Simulation summary

[DFT-r2SCAN] Si0.5Ge0.5(100)-(2×1) with one H per dimer atom plus 3.3 additional O per nm², recoil ejection of SiO from the surface, whole-group outward normal kick of SiO (shared ligands counted), surface bonds 3 Si-Ge + 1 O-Si, Si depth 3.54 Å below the highest atom, 1.22 nm² cell at 0 K (remark: not checked against measurements): frozen-atom removal energy (to take neutral SiO far away with every atom frozen) = 7.76 eV
[DFT-r2SCAN] bare amorphous HfO2 plus 7.5 HBr/nm², recoil ejection of HfBr3 from the surface, kick away from the surface along its normal, on HfBr3 as a whole, 2 Hf-Br and 1 Hf-O anchoring bonds, Hf 1.29 Å below the topmost atom, 1.19 nm² cell, 0 K (remark: not checked against measurements; a learned potential made the glass): frozen-atom removal energy (to take neutral HfBr3 far away with every atom frozen) = 6.90 eV
[RPBE on r²SCAN geometries] (2×1)-reconstructed Si(100) surface with one Cl per dimer atom, of which 0.8 per nm² are then replaced with F, recoil ejection of SiF from the surface, SiF recoiling as a unit along the outward normal, bound to the surface by 3 Si–Si bonds, its Si initially 1.95 Å below the uppermost atom, 1.18 nm² supercell at 0 K (remark: the same calculation in r2SCAN missed its lab check on differences between elements' cohesive energies): frozen-atom removal energy (to take neutral SiF far away with every atom frozen) = 5.47 eV
[DFT-r2SCAN] TiN(100) slab, bare before N was replaced by 2 O at 11.2 per nm², recoil ejection of Ti from the surface, 0.71 nm² slab at 0 K, Ti launched along the outward normal from 0.44 Å below the top atom, 5 bonds to substrate O (remark: not checked against measurements; the free atom's calculated spin isn't the real one's): frozen-atom removal energy (to take neutral Ti far away with every atom frozen) = 13.02 eV
[HSE06 on r²SCAN geometries] reconstructed amorphous SiO2 with free OH after addition of HF at 5.5 per nm², recoil ejection of H from the surface, kick along the outward normal to the H atom and not to its ligands, which has 1 H-F bond to the surface or its ligands and lies 2.42 Å below the highest atom, 1.45 nm² cell at 0 K (remark: not checked against measurements; a learned potential made the glass): frozen-atom removal energy (to take neutral H far away with every atom frozen) = 6.15 eV
[r²SCAN+rVV10 on r²SCAN geometries] initially bare Cu(111), then modified (added H: 4.6 per nm²), recoil ejection of Cu from the surface, kick along the outward normal to the Cu atom, which has 9 Cu-Cu and 2 Cu-H bonds to the surface and lies 0.91 Å below the highest atom, 0.66 nm² cell at 0 K (remark: the same calculation in r2SCAN missed its lab check on differences between elements' cohesive energies): frozen-atom removal energy (to take neutral Cu far away with every atom frozen) = 5.23 eV
[PBEsol on r²SCAN geometries] adsorbate-free GaN(10-10), recoil ejection of Ga from the surface, velocity given to the Ga atom at 25° from the outward normal, random unshadowed azimuth, Ga-N bonds to the surface: 3, 0.26 Å beneath the highest atom, 0.99 nm² cell, T = 0 K (remark: not checked against measurements): frozen-atom removal energy (to take neutral Ga far away with every atom frozen) = 9.34 eV
[HSE06 on r²SCAN geometries] hydroxylated MgO(111), with 13.1 bridging OH per nm², recoil ejection of H from the surface, PKA: outermost H with 1 H–O bond to the surface, direction: outward normal, cell: 0.91 nm², temperature: 0 K (remark: not checked against measurements): frozen-atom removal energy (to take neutral H far away with every atom frozen) = 5.38 eV
[PBEsol on r²SCAN geometries] β-Si3N4(0001) with 6.0 NH2 and 6.0 NH per nm², then modified (NH2 replaced by Br: 0.7 per nm²), recoil ejection of Br from the surface, Br bonded to 1 surface Si atom and 0.28 Å lower than the highest atom, initial velocity along the outward normal, 1.50 nm² supercell, T = 0 K (remark: not checked against measurements): frozen-atom removal energy (to take neutral Br far away with every atom frozen) = 4.55 eV
[HSE06 on r²SCAN geometries] initially adsorbate-free GaAs(110) slab with Cl added at an areal density of 8.9 nm⁻², recoil ejection of GaCl3 from the surface, whole GaCl3 group kicked along the outward surface normal, 1 Ga–Cl bond to the surface, group's Ga atom 1.78 Å below the topmost atom, 1.35 nm² cell, 0 K (remark: not checked against measurements): frozen-atom removal energy (to take neutral GaCl3 far away with every atom frozen) = 0.70 eV
[PBEsol on r²SCAN geometries] (110) surface of molybdenum, initially bare, with 7.2 chlorine atoms added per square nanometer, recoil ejection of Cl from the surface, outermost Cl atom with 3 Cl-Mo bonds to the surface, recoil along the outward surface normal, 0.84 nm² cell, 0 K (remark: the same calculation in r2SCAN missed its lab check on differences between elements' cohesive energies): frozen-atom removal energy (to take neutral Cl far away with every atom frozen) = 4.47 eV
[HSE06 on r²SCAN geometries] p(2×2)-reconstructed Ge(100) slab (initially adsorbate-free, tilted dimers) with F added at a surface density of 9.4 nm⁻², recoil ejection of GeF from the surface, outward normal recoil direction for the entire GeF unit, held by 2 Ge-Ge and 2 Ge-F bonds to the surface, Ge 1.73 Å below the uppermost atom, 1.28 nm² slab at 0 K (remark: the same calculation in r2SCAN missed its lab check on differences between elements' cohesive energies; may be of another electronic state than r2SCAN's): frozen-atom removal energy (to take neutral GeF far away with every atom frozen) = 5.32 eV
[PBEsol on r²SCAN geometries] initially bare cubic TaN(100), then modified (added F: 5.2 per nm²), recoil ejection of F from the surface, PKA: outermost F with 1 F–Ta bond to the surface, direction: outward normal, cell: 0.77 nm², temperature: 0 K (remark: not checked against measurements): frozen-atom removal energy (to take neutral F far away with every atom frozen) = 6.18 eV